| formula | system | theory | remark | result |
|---|---|---|---|---|
| low-cristobalite SiO2 (101) facet terminated by single silanols at 4.9/nm² | C atom (in a molecule with no bond to the surface; bonded to 3 H and N) of intact adsorbed MeNHNH2, coverage 0.61 per nm² | PBEsol ΔSCF on r2SCAN+rVV10 geometries | its lab check passed, but had no case like this | core-level C 1s binding energy (from the vacuum level of the adsorbate-free surface, calibrated to one measured line) 291.86 eV |
| bare Mo(110) | C atom (bonded to 2 H, N and C) of intact adsorbed (3-aminopropyl)triethoxysilane, coverage 0.65 per nm² | r2SCAN ΔSCF on r2SCAN+rVV10 geometries | its lab check passed, but had no case like this | core-level C 1s binding energy (from the Fermi level, calibrated to one measured line) 286.27 eV |
| adsorbate-free Co (0001) facet | C atom (in CH3; bonded to 3 H, and to 3 Co of the surface) of the adsorbed product of the step NMe2* → NMe* + CH3* (earlier: NMe2 is adsorbed alone), coverage 1.19 per nm² | PBEsol ΔSCF on r2SCAN+rVV10 geometries | its lab check passed, but had no case like this; the product may have lower forms | core-level C 1s binding energy (from the Fermi level, calibrated to one measured line) 283.96 eV |
| bare Ir(111) | C atom (in C8H20N2Si; bonded to 3 H and C; one of 6 alike) of reacted SiH2(NHtBu)2 (split into C8H20N2Si (on Ir) and 2 × H (on Ir)), coverage 0.63 per nm² | RPBE ΔSCF on r2SCAN+rVV10 geometries | its lab check passed, but had no case like this; other products may be lower; the hole is probably overscreened in this small cell; a charge-transfer final state, so the main line may lie higher | core-level C 1s binding energy (from the Fermi level, calibrated to one measured line) 284.83 eV |
| pristine (-111) facet of m-HfO2 | C atom (in CH3Cl2Si; bonded to 3 H and Si) of reacted SiMeCl3 (split into CH3Cl2Si (on Hf and O) and Cl (on Hf)), coverage 0.76 per nm² | r2SCAN ΔSCF on r2SCAN+rVV10 geometries | its lab check passed, but had no case like this; other products may be lower | core-level C 1s binding energy (from the vacuum level of the adsorbate-free surface, calibrated to one measured line) 290.14 eV |
| bare Cu2O(111) surface | C atom (in C4H10AlO; bonded to 3 H and C, and to Cu of the surface) of reacted AlMe2(OiPr) (split into C4H10AlO (on Cu and O) and CH3 (on O)), coverage 0.81 per nm² | HSE06 ΔSCF on r2SCAN+rVV10 geometries | its lab check passed, but had no case like this; another termination may be more stable; the surface is metastable, as it has a lower form; includes a rearrangement of the slab; other products may be lower | core-level C 1s binding energy (from the vacuum level of the adsorbate-free surface, calibrated to one measured line) 290.52 eV |
| hydroxylated α-Al2O3(0001), with 5.1 terminal OH and 5.1 bridging OH per nm² | C atom (bonded to H and 2 C) of intact adsorbed acetylacetone (enol), coverage 0.73 per nm² | r2SCAN ΔSCF on r2SCAN+rVV10 geometries | a bond of the surface opens | core-level C 1s binding energy (from the vacuum level of the adsorbate-free surface, calibrated to one measured line) 290.91 eV |
| Si(100)(2×1) with 0.5 ML OH and 0.5 ML H paired on each dimer, with OH confined to one side of the row | C atom (in a molecule with no bond to the surface; bonded to 3 H and C) of intact adsorbed BuNH2, coverage 0.85 per nm² | HSE06 ΔSCF on r2SCAN+rVV10 geometries | the surface is metastable, as it has a lower form | core-level C 1s binding energy (from the vacuum level of the adsorbate-free surface, calibrated to one measured line) 289.49 eV |
| H-terminated Ge(100)-(2×1) (one H per dimer atom) | C atom (in C2H5; bonded to 2 H and C, and to Ge of the surface) of the adsorbed product of the step Ge-H* + ZnEt2 → Ge-Et* + ZnHEt, coverage 0.78 per nm² | r2SCAN ΔSCF on r2SCAN+rVV10 geometries | the product may have lower forms | core-level C 1s binding energy (from the vacuum level of the adsorbate-free surface, calibrated to one measured line) 288.73 eV |
| β-Si3N4(0001) with 6.0 NH2 and 6.0 NH per nm² | C atom (in C4H10O2Sb; bonded to 3 H and C; one of 2 alike) of the adsorbed product of the step N-H* + Sb(OEt)3 → N-Sb(OEt)2* + EtOH, coverage 0.67 per nm² | r2SCAN ΔSCF on r2SCAN+rVV10 geometries | its lab check passed, but had no case like this; the product may have lower forms; less sure, as electrons probably drifted into a level that the hole pulls down | core-level C 1s binding energy (from the vacuum level of the adsorbate-free surface, calibrated to one measured line) 289.14 eV |
| adsorbate-free Ru (0001) facet | C atom (bonded to 3 H and O) of intact adsorbed Hf(MeCp)2Me(OMe), coverage 0.63 per nm² | PBEsol ΔSCF on r2SCAN+rVV10 geometries | its lab check passed, but had no case like this; partly dissociated, with a bond stretched by over 18%; at best metastable, as a reacted form is lower | core-level C 1s binding energy (from the Fermi level, calibrated to one measured line) 285.87 eV |
| adsorbate-free Cu (111) facet | C atom (bonded to 3 H and C; 3.5 Å above the adsorbate-free surface's top heavy atom; one of 2 alike) of intact adsorbed dicobalt hexacarbonyl tert-butylacetylene, coverage 0.67 per nm² | PBEsol ΔSCF on r2SCAN+rVV10 geometries | its lab check passed, but had no case like this; partly dissociated, with a bond stretched by over 18% | core-level C 1s binding energy (from the Fermi level, calibrated to one measured line) 283.95 eV |
| adsorbate-free W (110) facet | C atom (in CH3; bonded to 3 H, and to 3 W of the surface; one of 2 alike) of the adsorbed product of the step AlMe2* → AlMe* + Me* (earlier: AlMe3 monomer dissociates at its bond to Me), coverage 0.88 per nm² | RPBE ΔSCF on r2SCAN+rVV10 geometries | its lab check passed, but had no case like this; the product may have lower forms | core-level C 1s binding energy (from the Fermi level, calibrated to one measured line) 284.51 eV |
| NH/TiN(111) (1 ML, bulk-continuation N sites) | C atom (in C4H10AlO; bonded to 3 H and C; one of 2 alike) of the adsorbed product of the step N-H* + AlMe2(OiPr) → N-AlMe(OiPr)* + CH4, coverage 1.08 per nm² | RPBE ΔSCF on r2SCAN+rVV10 geometries | its lab check passed, but had no case like this; an idealized termination; the product may have lower forms; the hole is probably overscreened in this small cell | core-level C 1s binding energy (from the Fermi level, calibrated to one measured line) 285.85 eV |
| hydroxylated (-111) face of monoclinic-phase ZrO2 bearing 4.5 bridging OH groups per square nanometer | C atom (bonded to 2 H, C and S) of intact adsorbed BuSH, coverage 0.75 per nm² | PBEsol ΔSCF on r2SCAN+rVV10 geometries | its lab check passed, but had no case like this; at best metastable, as a reacted form is lower; a bond of the surface opens | core-level C 1s binding energy (from the vacuum level of the adsorbate-free surface, calibrated to one measured line) 290.10 eV |
| hydroxyl-terminated wurtzite ZnO(0001) with bridging OH at a surface density of 5.6 nm⁻² | C atom (in C2H7OSn; bonded to 3 H and Sn; one of 2 alike) of the adsorbed product of the step O-SnMe3* + H2O → O-SnMe2(OH)* + CH4 (earlier: SnMe4 binds at O-H and loses Me as CH4), coverage 0.92 per nm² | r2SCAN ΔSCF on r2SCAN+rVV10 geometries | its lab check passed, but had no case like this; the slab has an unscreened polarization field; the slab's own field lowers the top's lines by roughly 0.2 eV against the substrate's; the product may have lower forms | core-level C 1s binding energy (from the vacuum level of the adsorbate-free surface, calibrated to one measured line) 287.95 eV |
| bare GaAs(110) surface | C atom (bonded to H, 2 C and Mg; one of 7 alike) of intact adsorbed MgCp2, coverage 0.74 per nm² | r2SCAN ΔSCF on r2SCAN+rVV10 geometries | its lab check passed, but had no case like this; partly dissociated, with a bond stretched by over 18% | core-level C 1s binding energy (from the vacuum level of the adsorbate-free surface, calibrated to one measured line) 289.00 eV |
| adsorbate-free Al (111) facet | C atom (in C11H10Co2O5; bonded to 2 C and 2 Co) of the adsorbed product of the step CCTBA → CO* + C11H10Co2O5* (CCTBA dissociates at its Co-C bond), coverage 0.91 per nm² | RPBE ΔSCF on r2SCAN+rVV10 geometries | its lab check passed, but had no case like this; the product may have lower forms; a charge-transfer final state, so the main line may lie higher | core-level C 1s binding energy (from the Fermi level, calibrated to one measured line) 284.26 eV |
| θ-TaN(0001), with a full layer of NH in the places of the next N | C atom (in C6H18HfN3; bonded to 3 H and N; one of 6 alike) of the adsorbed product of the step N-H* + Hf(NMe2)4 → N-Hf(NMe2)3* + HNMe2, coverage 1.12 per nm² | r2SCAN ΔSCF on r2SCAN+rVV10 geometries | its lab check passed, but had no case like this; an idealized termination; the program warned about the relaxation's electronic state; the slab is probably too thin, so it may be 0.4 eV off; the product may have lower forms; the hole is probably overscreened in this small cell | core-level C 1s binding energy (from the Fermi level, calibrated to one measured line) 285.52 eV |
| bare diamond(100), with symmetric dimers (2×1) | surface C atom (bonded to 3 C, and to Si of the adsorbate; 0.2 Å above the adsorbate-free surface's top heavy atom) beside reacted SiMe3Cl (split into C2H6ClSi (on C) and CH3 (on C)), coverage 0.99 per nm² | PBEsol ΔSCF on r2SCAN+rVV10 geometries | its lab check passed, but had no case like this; other products may be lower | core-level C 1s binding energy (from the vacuum level of the adsorbate-free surface, calibrated to one measured line) 290.36 eV; core-level C 1s binding-energy shift (relative to the substrate's own line) -0.70 eV |
| pristine β-Ga2O3(010) | C atom (bonded to O and 2 C, and to O of the surface) of intact adsorbed hexafluoroacetylacetone (enol), coverage 0.73 per nm² | PBEsol ΔSCF on r2SCAN+rVV10 geometries | its lab check passed, but had no case like this; the surface is metastable, as it has a lower form; at best metastable, as a reacted form is lower; a bond of the surface opens | core-level C 1s binding energy (from the vacuum level of the adsorbate-free surface, calibrated to one measured line) 294.46 eV |
| hydroxylated bixbyite In2O3(111), with 3.4 bridging OH per nm² | C atom (in C2H6InO3; bonded to 2 H, O and In) of the adsorbed product of the step O-InMe2* + O3 → O-InMe(CH2-OOOH)* (earlier: InMe3 binds at O-H and loses Me as CH4), coverage 0.56 per nm² | r2SCAN ΔSCF on r2SCAN+rVV10 geometries | its lab check passed, but had no case like this; the product may have lower forms | core-level C 1s binding energy (from the vacuum level of the adsorbate-free surface, calibrated to one measured line) 289.84 eV |
| clean C54-TiSi2(001) | C atom (in C3H8N; bonded to 3 H and N) of reacted Ti(NEtMe)4 (split into C9H24N3Ti (on Si and Ti) and C3H8N (on Ti)), coverage 0.64 per nm² | r2SCAN ΔSCF on r2SCAN+rVV10 geometries | its lab check passed, but had no case like this; the thin slab distorts; the surface is metastable, as it has a lower form; other products may be lower | core-level C 1s binding energy (from the Fermi level, calibrated to one measured line) 285.25 eV |
| bare AlN(10-10) surface | C atom (in C4H12N2Sn; bonded to 3 H and N; C-N 1.44 Å; one of 2 alike) of reacted Sn(NMe2)4 (split into C4H12N2Sn (on Al and N), C2H6N (on Al and N) and C2H6N (on Al)), coverage 0.59 per nm² | PBEsol ΔSCF on r2SCAN+rVV10 geometries | its lab check passed, but had no case like this; other products may be lower | core-level C 1s binding energy (from the vacuum level of the adsorbate-free surface, calibrated to one measured line) 289.69 eV |